Simulation summary

Calculations on substitutional Mn on the Al site at the RuAl(110)/Ti(0001) coincidence interface (areal solute density 1/1.26 nm⁻², commensurate 10:18 surface cells, θ = 5.3°, ε(Ti) = -2.2%, -4.2%) with RPBE (remark: not checked against measurements; an idealized interface, with no sites tried inside the Ti; a lower structure may exist; a lower, rearranged form isn't counted) yield a segregation energy from a substitutional site in bulk RuAl (negative if bound) (most stable site) of -0.01 eV.